Simulation summary

Q: What does r²SCAN+rVV10 give for a film of YScO3(001) on hexagonal Si3N4(10-10)?
A: The work of interfacial separation is 2.19 J/m², the closest atomic contact across the interface is 1.68 Å and the interfacial dipole is -2.70 eV.

Q: What does r²SCAN+rVV10 give for a film of CaTe(100) on Y2Ti2O7(100)?
A: The work of interfacial separation is 0.717 J/m², the closest atomic contact across the interface is 2.11 Å and the interfacial dipole is -0.559 eV.

Task: estimate the r²SCAN+rVV10 result for a film of TbMg(110) on orthorhombic CsPbBr3(010), coincidence cell 2 (remark: this method failed a lab check: work of separation).
Answer: work of interfacial separation 1.48 J/m²

Q: What does r²SCAN+rVV10 give for I4/mmm In(101) on P6/mmm AlB2(0001), fit 2?
A: The work of interfacial separation is 1.56 J/m², the closest atomic contact across the interface is 2.44 Å and the contact potential difference V_CPD is -2.05 eV.

Q: What does r²SCAN+rVV10 give for a film of V2AlC(0001) on CoGa3(111)?
A: The work of interfacial separation is 4.04 J/m², the closest atomic contact across the interface is 2.51 Å and the contact potential difference V_CPD is 0.418 eV.

Task: estimate the r²SCAN+rVV10 result for R32 Ni3Se2(10-11) on Cmmm Ta5B6(111).
Answer: work of interfacial separation 2.71 J/m², closest atomic contact across the interface 1.92 Å and contact potential difference V_CPD 0.224 eV

Task: estimate the r²SCAN+rVV10 result for a film of TiSe2(0001) on IrGe(011).
Answer: work of interfacial separation 0.726 J/m², closest atomic contact across the interface 2.50 Å and contact potential difference V_CPD 0.691 eV

Task: estimate the r²SCAN+rVV10 result for a film of Cu(110) on Sr3SiO5(101), coincidence cell 2 (remark: this method failed a lab check: work of separation).
Answer: work of interfacial separation 1.19 J/m²